Mg2Pb3S4Se (R-3m) by optPBE-vdW (remark: doubtful: it includes the strain energy of another functional's geometry) → ΔEf -0.98 eV per atom
Cu8V3Nb (No. 12) by PET-OMat-S (machine-learned potential) → ΔEf 0.12 eV per atom
Ni2CoVSi5 (No. 44) by TM (remark: doubtful: it includes the strain energy of another functional's geometry) → ΔEf -0.48 eV per atom
Zn4STe3 (I-42m) by SOGGA (remark: doubtful: it includes the strain energy of another functional's geometry) → ΔEf -0.42 eV per atom
ZnHg3S4 (No. 8) by HSE06 hybrid DFT → ΔEf -0.41 eV per atom
NbSe2IBr (No. 2) by DFT-LDA (remark: doubtful: it includes the strain energy of another functional's geometry) → ΔEf -0.86 eV per atom
Ga3Al2As5 (I-4m2) by DFT (PBEsol) → ΔEf -0.36 eV per atom
HfTiSe2Te2 (Cm), sheet, 1 layer by HSE06+D3(BJ) (remark: doubtful: it includes the strain energy of another functional's geometry) → ΔEf -0.95 eV per atom
Bi2YLa (No. 166) by PET-OMat-S (machine-learned potential) → ΔEf -0.96 eV per atom
Bi3SbSe8 (No. 1) by MS-PBEl (remark: doubtful: it includes the strain energy of another functional's geometry) → ΔEf -0.19 eV per atom
Zn4Se2STe (No. 121) by SevenNet-l3i5 (machine-learned potential) → ΔEf -0.66 eV per atom
In4AgCu3Zr2Hf2Mg4 (No. 35) by PET-OMAD-S (machine-learned potential) → ΔEf -0.10 eV per atom
Al3CuY2 (No. 194) by BEEF-vdW (remark: doubtful: it includes the strain energy of another functional's geometry) → ΔEf -0.48 eV per atom
Pt4Ti (No. 74) by PET-OMat-S (machine-learned potential) → ΔEf -0.65 eV per atom
Zn2PAt (No. 122) by mBEEF (remark: doubtful: it includes the strain energy of another functional's geometry) → ΔEf -0.44 eV per atom
Ru6WTi3Ta2 (No. 71) by HSE06 hybrid DFT → ΔEf -0.63 eV per atom
RhIr3V6 (No. 38) by MACE-MPA-0 (machine-learned potential) → ΔEf -0.30 eV per atom
V2MoWO10 (P-4) by BEEF-vdW (remark: doubtful) → ΔEf -2.23 eV per atom
MoTaS2Se2 (No. 10) by rev-vdW-DF2 → ΔEf -0.92 eV per atom
AlZn3Sc4 (No. 166) by DFT (PBEsol) → ΔEf -0.41 eV per atom
Ni14MoV (No. 44) by r2SCAN meta-GGA → ΔEf 0.01 eV per atom
MoTi2Sb (No. 123) by r2SCAN+SOC → ΔEf -0.37 eV per atom
Pd2ZrBaSb2 (No. 164) by SOGGA (remark: doubtful: it includes the strain energy of another functional's geometry) → ΔEf -0.89 eV per atom
SnCd2SiP4 (No. 82) by SevenNet-l3i5 (machine-learned potential) → ΔEf -0.18 eV per atom
Co5MnPdFe2 (No. 8) by HSE06 hybrid DFT (remark: doubtful: it includes the strain energy of another functional's geometry) → ΔEf 0.00 eV per atom
Cu2LaP2 (No. 139) by HSE06 hybrid DFT (remark: doubtful: it includes the strain energy of another functional's geometry) → ΔEf -0.81 eV per atom
Sn2In6Ag2Au3Cu3 (No. 42) by PET-MAD-S 1.6 (machine-learned potential) → ΔEf -0.03 eV per atom
Ga7AlC6 (No. 6) by PBEsol+D3(BJ) (remark: doubtful: it includes the strain energy of another functional's geometry) → ΔEf 0.44 eV per atom
NbV4Mn5 (P4/mmm) by r2SCAN meta-GGA → ΔEf -0.09 eV per atom
La2C2O (No. 15) by HSE06 hybrid DFT (remark: doubtful: it includes the strain energy of another functional's geometry) → ΔEf -1.28 eV per atom
GePTe3 (P21/m) by rev-vdW-DF2 → ΔEf 0.05 eV per atom
IrSbTe (No. 29) by HSE06 hybrid DFT (remark: doubtful: two programs disagree under PBEsol) → ΔEf -0.64 eV per atom